Simulation summary

According to harmonic transition-state theory on RPBE//rev-vdW-DF2, CH3CH2I* → CH2CH2I* + H* on EtCp-precovered Ru(0001) (1.9 EtCp/nm²) (slab cell with a surface area of 1.59 nm²) (remark: the saddle is mainly another motion than the bond's breaking; may be too fast, as any rise to the separated fragments isn't counted; a reactant or product has no intact minimum; further bonds break past the saddle) has a log10 of the forward rate constant in s⁻¹ (200 °C) of 12.6, a log10 of the forward rate constant in s⁻¹ (300 °C) of 12.6 and a log10 of the forward rate constant in s⁻¹ (400 °C) of 12.7.

According to r²SCAN+rVV10 with HSE06 band edges, a W dopant on an In site in In3AlAs4 in P-43m, no. 215 (ordered compound, μ_i set to the pure elements) (remark: not checked against measurements) has a formation energy with Fermi level in mid gap of 2.97 eV and a most stable charge with Fermi level in mid gap of 1 e.

According to LDA, a NaCl-type MgO–BeO superlattice with (110) orientation (alternating 4 and 2 cation layers, zero stress, space group P21, pseudocubic axes with a ≤ b) (remark: the same calculation in r2SCAN+rVV10 missed its lab check) has a soft-mode frequency along a of 175 cm-1, a soft-mode frequency along b of 307 cm-1, a soft-mode frequency along c of 249 cm-1, a soft-mode share of the ionic permittivity along a of 0.44, a soft-mode share of the ionic permittivity along b of 0.14 and a soft-mode share of the ionic permittivity along c of 0.26.

According to LAK on r²SCAN geometries, an O atom (bonded to 2 In, 1 Ga and 1 Zn at 1.83 to 2.54 Å) in low-density non-crystalline InGaZnO4 (mass density 5.24 g/cm³) (defect-free, melt-quenched sample 5) (remark: such values missed their lab check; a learned potential made the glass; the sign means little, as η is near 1) has a quadrupole coupling C_Q of ¹⁷O of -1.98 MHz.

According to transition-state theory on r²SCAN+rVV10, the reaction O-Sn(NMe2)3* + NH2 → O-Sn(NMe2)2(NMeCH2)* + NH3 (hydrogen abstraction by a radical; following O-H* + Sn(NMe2)4 → O-Sn(NMe2)3* + HNMe2; the grafted Sn is bonded to one O of the surface) on hydroxylated α-cristobalite SiO2(101) with 4.9 single silanols per nm² (in-plane supercell area 1.63 nm²) (remark: not checked against measurements; a lower path may exist; depends on whether the radical takes a hydrogen bond) has a log10 of the rate of crossing the barrier in s⁻¹ (from the gas at 1 Torr, per free site, 100 °C) of 4.8, a log10 of the rate of crossing the barrier in s⁻¹ (from the gas at 1 Torr, per free site, 200 °C) of 4.4, a log10 of the rate of crossing the barrier in s⁻¹ (from the gas at 1 Torr, per free site, 300 °C) of 4.2 and a log10 of the rate of crossing the barrier in s⁻¹ (from the gas at 1 Torr, per free site, 400 °C) of 4.1.

At the B2GP-PLYP-D3(BJ)//ωB97X-D3(BJ) level, the electron-induced loss of a singly charged fluorine cation from gas-phase GeOF2 leaving neutral GeOF and 2 free electrons (remark: not checked against measurements) shows a thermochemical threshold energy at 0 K of 22.12 eV.

According to ωB97M-V//ωB97X-D3(BJ), the gas-phase dissociation SnMe2(NH2) → SnMe2 + NH2 (remark: not checked against measurements) has a bond dissociation energy at 0 K of 2.10 eV.

According to LDA, magnesium and titanium co-doped zinc blende Al0.67Sc0.33N, 2.08 at.% Mg and 2.08 at.% Ti on the cation sublattice (cell and ions relaxed to zero stress, single Al30Sc16TiMgN48 SQS cell) (remark: not checked against measurements) has an energy relative to the wurtzite phase of 113.0 meV per formula unit.

According to PBEsol ΔSCF on r²SCAN geometries, a Si dopant on a Zr site complexed with interstitial H in monoclinic ZrO2 in P21/c, no. 14 (charge +1, atom: O with 1 H at 0.99 Å, 3 Zr at 2.19 to 2.32 Å and 1 O at 2.68 Å, 1.0 Å from the defect) (remark: such values missed their lab check) has a core-level O 1s binding-energy shift (relative to the same site in the perfect crystal) of 1.31 eV and a core-level O 1s binding-energy shift (relative to the mean over O's sites in the perfect crystal) of 1.53 eV.

At the binary-encounter-Bethe (BEB) theory on Hartree-Fock orbitals with an ωB97M-V threshold level, gaseous Nb(O)H2 (name: dihydridooxoniobium) (remark: not checked against measurements; Hartree-Fock's electronic state may differ from DFT's) shows a total electron-impact ionization cross section at 70 eV of 6.97 Å², a total electron-impact ionization cross section at 100 eV of 6.80 Å², a total electron-impact ionization cross section at 200 eV of 5.48 Å², a total electron-impact ionization cross section at 500 eV of 3.28 Å² and a total electron-impact ionization cross section at 1000 eV of 2.00 Å².

At the PBE0-D3(BJ)//ωB97X-D3(BJ) level, the gas-phase ion-pair formation e⁻ + RuEt(CO) → Ru(CO)⁻ + C2H5⁺ + e⁻ (remark: not checked against measurements) shows a thermochemical threshold energy at 0 K of 9.52 eV.

According to ωB97M-V//ωB97X-D3(BJ), CuClBr⁻(g) → CuCl⁻(g) + Br(g) (remark: not checked against measurements; the double hybrid and the other functionals disagree) has a dissociation energy at 0 K of 4.91 eV.

According to PBEsol on HSE06 geometries, C on O's site in beta-Ga2O3 in C2/m (charge +3, spin 1/2, on the O site with 3 Ga at a mean 1.91 Å, about C1 symmetry, nucleus: Ga with 5 O at 1.88 to 2.04 Å, 2.48 Å from the atom with the most spin) (remark: this charge is never the stable one) has a quadrupole coupling eQVzz/h of ⁶⁹Ga of 23.3 MHz and a net spin on the atom (in its Voronoi cell) of 0.034 electrons.

According to PBEsol, pseudomorphic W on Fe(100) (remark: the same calculation in r2SCAN+rVV10 missed its lab check on wetting) has an energy per atom to add monolayer 1 from the unstrained bulk metal (negative if it wets) of 0.57 eV, an energy per atom to add monolayer 2 from the unstrained bulk metal of 0.36 eV, an energy per atom to add monolayer 3 from the unstrained bulk metal of 0.52 eV, a change in surface energy from the first monolayer, against the bulk metal of 1.17 J/m², a binding energy per atom of the first monolayer against free atoms (positive if bound) of 8.58 eV and an energy per atom to bury the first monolayer under the substrate's top layer of -0.17 eV.

At the PBE0-D3(BJ)/SMD//B3LYP-D4 level, the hydrolysis of the Si-Si bond in SiF3-SiH3 (a cluster model of silicon) in aqueous solution (associative pathway in pure water, 3 extra explicit H2O) (remark: this method missed its lab check) shows a Gibbs energy barrier at 25 °C (largest rise from the reactants or any minimum reached first) of 96.1 kJ/mol and a log10 of the Eyring rate per bond in s⁻¹ (25 °C, in pure water) of -4.0.

At the r²SCAN+rVV10 level, a coherent rutile TiO2/SnO2 multilayer with periodic (100) stacking (space group P2, fully relaxed cell, 1/3 cation-plane repeat) (remark: not checked against measurements) shows a share of O in the valence band edge of 1, a share of Sn in the conduction band edge of 0.35, a share of Ti in the conduction band edge of 0.34 and a share of O in the conduction band edge of 0.31.